{"formula": "tetragonal Au2Ti", "sg": "I4/mmm", "xc": "PBEsol+SOC", "mean density of states in a window of roughly ±0.2 eV centred on EF [states/eV per atom]": 0.637, "maximum local spin moment [Bohr magnetons]": 0.244, "largest absolute orbital contribution to an atom's magnetic moment [Bohr magnetons]": 0.046}
{"formula": "orthorhombic NbSi2C3", "sg": "Imm2", "xc": "rSCAN", "mean density of states in a window of roughly ±0.2 eV centred on EF [states/eV per atom]": 0.388}
{"formula": "Ga2C", "sg": "P63/mmc", "case": "on the lattice of Al2C", "xc": "DFT-LDA", "mean density of states in a window of roughly ±0.2 eV centred on EF [states/eV per atom]": 0.102}
{"formula": "BaIn2", "sg": "Imma", "xc": "rev-vdW-DF2", "mean density of states in a window of roughly ±0.2 eV centred on EF [states/eV per atom]": 0.229}
{"formula": "Nb5As2P3", "sg": "P-6m2", "xc": "GGA-PBEsol", "mean density of states in a window of roughly ±0.2 eV centred on EF [states/eV per atom]": 0.242, "Hill shear modulus [GPa]": 115.8, "VRH Young's modulus [GPa]": 288.5, "C11 [GPa]": 266.4, "C12 [GPa]": 110.2, "C13 [GPa]": 151.2}
{"formula": "monoclinic MoW4Nb", "sg": "C2/m", "xc": "r2SCAN meta-GGA", "mean density of states in a window of roughly ±0.2 eV centred on EF [states/eV per atom]": 0.374}
{"formula": "cubic Hf3CdN4", "sg": "Pm-3m", "xc": "r2SCAN meta-GGA", "mean density of states in a window of roughly ±0.2 eV centred on EF [states/eV per atom]": 0.155}
{"formula": "HfTiNbCu", "sg": "P4mm", "case": "on the lattice of HfTiNbAu", "xc": "GGA-PBEsol", "mean density of states in a window of roughly ±0.2 eV centred on EF [states/eV per atom]": 1.250, "Fermi-surface average of vF [10⁵ m/s]": 3.083, "Drude plasma energy ħω_p averaged over directions [eV]": 4.757, "intraband plasma frequency ωp (E ∥ ab) [eV]": 5.089, "intraband plasma frequency ωp (E ∥ c) [eV]": 4.012, "ρ × λ (directional average) [10⁻¹⁶ Ω m²]": 8.118}
{"formula": "TaPt2SSe5", "sg": "P3m1", "xc": "HSE06+D3(BJ)", "mean density of states in a window of roughly ±0.2 eV centred on EF [states/eV per atom]": 0.221, "Hill shear modulus [GPa]": 39.56, "VRH Young's modulus [GPa]": 97.13, "C11 [GPa]": 182.3, "C12 [GPa]": 56.60, "C13 [GPa]": 33.20}
{"formula": "orthorhombic InAg", "sg": "Pmma", "xc": "PBEsol+D3(BJ)", "mean density of states in a window of roughly ±0.2 eV centred on EF [states/eV per atom]": 0.281, "Fermi-surface average of vF [10⁵ m/s]": 8.962}
{"formula": "tetragonal Mo7Nb", "sg": "I4/mmm", "xc": "r2SCAN meta-GGA", "mean density of states in a window of roughly ±0.2 eV centred on EF [states/eV per atom]": 0.528}
{"formula": "orthorhombic Rh3Ir", "sg": "Cmmm", "xc": "HSE06 hybrid DFT", "mean density of states in a window of roughly ±0.2 eV centred on EF [states/eV per atom]": 0.884, "Fermi-surface average of vF [10⁵ m/s]": 6.532}
{"formula": "orthorhombic CaSe2", "sg": "Cmcm", "xc": "r2SCAN+D3(BJ)", "mean density of states in a window of roughly ±0.2 eV centred on EF [states/eV per atom]": 0.429}
{"formula": "hexagonal Sn3Au2Sc3", "sg": "P-62m", "xc": "r2SCAN meta-GGA", "mean density of states in a window of roughly ±0.2 eV centred on EF [states/eV per atom]": 0.529}
{"formula": "monoclinic Pb2Si3C3", "sg": "Pm", "xc": "LDA (VWN)", "mean density of states in a window of roughly ±0.2 eV centred on EF [states/eV per atom]": 0.289}
{"formula": "cubic InNiPdAl", "sg": "F-43m", "xc": "GGA-PBEsol", "mean density of states in a window of roughly ±0.2 eV centred on EF [states/eV per atom]": 0.381, "Fermi-surface average of vF [10⁵ m/s]": 8.684, "Hill shear modulus [GPa]": 30.13, "VRH Young's modulus [GPa]": 84.85, "C11 [GPa]": 174.6, "C12 [GPa]": 143.0}
{"formula": "hexagonal ZrScN", "sg": "P-6m2", "xc": "HSE06 hybrid DFT", "mean density of states in a window of roughly ±0.2 eV centred on EF [states/eV per atom]": 0.219, "Hill shear modulus [GPa]": 75.61, "VRH Young's modulus [GPa]": 189.8, "C11 [GPa]": 306.6, "C12 [GPa]": 82.24, "C13 [GPa]": 41.03}
{"formula": "trigonal CrSeTe", "sg": "P3m1", "xc": "vdW-DF-cx", "mean density of states in a window of roughly ±0.2 eV centred on EF [states/eV per atom]": 0.549, "Fermi-surface average of vF [10⁵ m/s]": 4.303, "near-EF spin polarization [%]": 50.88, "maximum local spin moment [Bohr magnetons]": 2.894}
{"formula": "monoclinic Ta5Ti", "sg": "C2/m", "xc": "OFR2", "mean density of states in a window of roughly ±0.2 eV centred on EF [states/eV per atom]": 1.478}
{"formula": "hexagonal GaNiTa", "sg": "P-6m2", "xc": "HSE06 hybrid DFT", "mean density of states in a window of roughly ±0.2 eV centred on EF [states/eV per atom]": 0.538, "Fermi-surface average of vF [10⁵ m/s]": 3.776}
{"formula": "cubic ZnNaRb2F6", "sg": "Fm-3m", "xc": "optPBE-vdW", "remark": "doubtful: the average over energy may be far from the value at the Fermi level itself, and can even change the other way", "mean density of states in a window of roughly ±0.2 eV centred on EF [states/eV per atom]": 0.924}
{"formula": "ε-SnAg3", "case": "-1.5% [010] uniaxial strain", "xc": "r2SCAN+SOC", "remark": "doubtful", "mean density of states in a window of roughly ±0.2 eV centred on EF [states/eV per atom]": 0.256}
{"formula": "tetragonal IrPdGeSi", "sg": "P4mm", "xc": "GGA-PBEsol", "mean density of states in a window of roughly ±0.2 eV centred on EF [states/eV per atom]": 0.458, "Fermi-surface average of vF [10⁵ m/s]": 5.122, "Drude plasma energy ħω_p averaged over directions [eV]": 5.068, "intraband plasma frequency ωp (E ∥ ab) [eV]": 5.275, "intraband plasma frequency ωp (E ∥ c) [eV]": 4.627, "ρ × λ (directional average) [10⁻¹⁶ Ω m²]": 11.70}
{"formula": "hexagonal CuHgCa2P2", "sg": "P-6m2", "xc": "GGA-PBEsol", "mean density of states in a window of roughly ±0.2 eV centred on EF [states/eV per atom]": 0.486, "Hill shear modulus [GPa]": 27.20, "VRH Young's modulus [GPa]": 71.70, "C11 [GPa]": 134.3, "C12 [GPa]": 79.79, "C13 [GPa]": 37.25}
{"formula": "monoclinic calcium diantimonide (CaSb2)", "sg": "P21/m", "xc": "GGA-PBEsol", "mean density of states in a window of roughly ±0.2 eV centred on EF [states/eV per atom]": 0.288}
{"formula": "rhombohedral Au3Sr2Ge", "sg": "R-3m", "xc": "r2SCAN-L", "mean density of states in a window of roughly ±0.2 eV centred on EF [states/eV per atom]": 0.412}
{"formula": "monoclinic Al5Ni2Ru3", "sg": "P2/m", "xc": "GGA-PBEsol", "mean density of states in a window of roughly ±0.2 eV centred on EF [states/eV per atom]": 0.242, "Hill shear modulus [GPa]": 118.8, "VRH Young's modulus [GPa]": 297.2, "Voigt-Reuss-Hill Poisson ratio ν_VRH": 0.251, "polycrystalline P-wave velocity [km s⁻¹]": 6.997, "isotropic aggregate VS [km s⁻¹]": 4.036}
{"formula": "AgRhTe2", "sg": "R-3m", "xc": "AM05", "mean density of states in a window of roughly ±0.2 eV centred on EF [states/eV per atom]": 0.230, "Fermi-surface average of vF [10⁵ m/s]": 3.226}
{"formula": "tetragonal Ga2InAu", "sg": "P4/mmm", "case": "with the lattice vectors of AuInSn2", "xc": "WC", "mean density of states in a window of roughly ±0.2 eV centred on EF [states/eV per atom]": 0.477}
{"formula": "RhPt3", "sg": "I4/mmm", "xc": "optB88-vdW", "mean density of states in a window of roughly ±0.2 eV centred on EF [states/eV per atom]": 1.988, "Fermi-surface average of vF [10⁵ m/s]": 3.278}
{"formula": "monoclinic SnAuPd4", "sg": "C2/m", "case": "-1.5% [001] uniaxial strain", "xc": "SOGGA", "mean density of states in a window of roughly ±0.2 eV centred on EF [states/eV per atom]": 0.433, "strain energy per atom [meV/atom]": 1.743, "σ (uniaxial, tension positive) [GPa]": -2.410}
{"formula": "tetragonal In3RuFe2", "sg": "P4/mmm", "xc": "AM05", "mean density of states in a window of roughly ±0.2 eV centred on EF [states/eV per atom]": 1.102, "near-EF spin polarization [%]": -64.87, "maximum local spin moment [Bohr magnetons]": 2.030}